Calculated properties

- Mn2CoNi (Pmmm, #47): DFT (PBEsol) (remark: not the ground state) formation energy 0.02 eV per atom